DFT results

With r2SCAN meta-GGA, we obtain for Pt2RhMg4 [R-3m] an average Bader volume of Mg of 6.0 Å^3, an average Bader volume of Rh of 22.9 Å^3 and an average Bader volume of Pt of 36.7 Å^3.
Calculations on Na2NiF4 [Pbca] with r²SCAN+U yield an E_form of -2.70 eV atom⁻¹.